DFT results

A two-dimensional (2D) nanosheet of Cu2ReBr6 (copper rhenium bromide) was studied in DFT (r2SCAN), where its largest local magnetic moment (spin contribution) equals 2.211 μ_B.

Within DFT-PBEsol, tetragonal ordered FeS0.5Se0.5 (P4mm, No. 99) (remark: doubtful) is found to have a theoretical bandgap energy of 0.00 eV.